Calculated properties

restructured low-cristobalite SiO2(101) carrying NH2, after uptake of 4.9 HF nm⁻², 1.63 nm^2 surface supercell by r²SCAN+rVV10 (remark: the surface is metastable, as it has a lower form) → vacuum level shift relative to the unmodified surface, referenced to the electrostatic potential deep in the slab -0.04 eV